Simulation summary

## SnAg2Se3 (space group Cm, #8), neutral interstitial Se (Se_i), 36-atom cell, μ_i = μ_i(pure element)
r²SCAN+D3(BJ)-ATM results
formation enthalpy: 0.68 eV

## Ag2NiCo3Sb8 (space group Cm, #8)
PBEsol results
Co–neighbour distance averaged over the 8 closest atoms: 2.658 Å
Ni–neighbour distance averaged over the 8 closest atoms: 2.678 Å

## ZrSrPI (space group R3m, #160), (11-20) face, 6.0 Å thick layer
rMS-RPBEl results
electronic DOS in a window of about ±0.2 eV centered on the Fermi energy: 0.602 states/eV per atom

## Al2Fe3Si3 (space group P-1, #2), Al-site Mn (Mn_Al) (13-fold site), substitution level 1/8
r2SCAN results
remark: doubtful
total magnetization of the cell: 4.002 Bohr magnetons
highest spin magnetic moment among all atomic sites: 3.366 Bohr magnetons

## Cu2La2O5 (space group C2/m, #12), (100) face, 12.2 Å thick layer
PBEsol results
specific surface energy: 0.56 J m-2

## CrKCs2Br6 (space group Fm-3m, #225), (110) face, 11.8 Å thick layer
HSE06 results
specific surface energy: 0.16 J m-2

## In6Pd6Ca (space group Immm, #71)
PBEsol results
B_0: 116 GPa

## Zn9Pt2Y3 (space group C2/m, #12), neutral vacancy on the Zn sublattice (V_Zn) (8-fold site), 28-atom cell, μ_i = μ_i(pure element)
MACE-MPA-0 (machine-learned potential) results
formation enthalpy: 0.90 eV